First-principles data

B2GP-PLYP-D3(BJ)//ωB97X-D3(BJ) gives the gas-phase dissociative ionization e⁻ + HNiPr2 → (CH3)2CHNHCH(CH2)CH3⁺ (rearranged) + H + 2 e⁻ (parent molecule: diisopropylamine) (remark: this method's mean absolute error is over its lab check's limit) a thermochemical threshold energy at 0 K of 8.48 eV. ωB97M-V//ωB97X-D3(BJ) gives the gas-phase dissociative ionization e⁻ + WF5(OtBu) → WF5⁺ + OtBu + 2 e⁻ (remark: not checked against measurements) a thermochemical threshold energy at 0 K of 13.14 eV. PBE0-D3(BJ)//ωB97X-D3(BJ) gives the gas-phase ion-pair formation e⁻ + Si2HCl5 → SiCl3⁻ + SiHCl2⁺ + e⁻ (parent molecule: pentachlorodisilane) (remark: not checked against measurements) a thermochemical threshold energy at 0 K of 8.25 eV. B2GP-PLYP-D3(BJ)//ωB97X-D3(BJ) gives the gas-phase ion-pair formation e⁻ + IrMe(CO)3 → Ir(CO)3⁻ + CH3⁺ + e⁻ (remark: not checked against measurements) a thermochemical threshold energy at 0 K of 9.82 eV. r2SCAN-D4//ωB97X-D3(BJ) gives the gas-phase ion-pair formation e⁻ + nBuSH → CH2CH2SH⁻ (as loosely held pieces) + C2H5⁺ + e⁻ (parent molecule: 1-butanethiol) (remark: not checked against measurements) a thermochemical threshold energy at 0 K of 9.77 eV. CCSD(T)//ωB97X-D3(BJ) predicts that the gas-phase dissociative ionization e⁻ + FeOCl2 → FeOCl⁺ + Cl + 2 e⁻ (remark: not checked against measurements; some of this molecule's thresholds have a large triples correction; spin-contaminated) has a thermochemical threshold energy at 0 K of 12.68 eV. PBE0-D3(BJ)//ωB97X-D3(BJ) predicts that the gas-phase dissociative electron attachment e⁻ + InCl2(NEtMe) → InCl(NEtMe) + Cl⁻ (remark: not checked against measurements) has a thermochemical threshold energy at 0 K of 0.08 eV. ωB97M-V//ωB97X-D3(BJ) gives electron-impact ion-pair formation from gas-phase Co(OH)2 yielding Co(OH)⁺ and OH⁻ (remark: not checked against measurements) a thermochemical threshold energy at 0 K of 10.59 eV.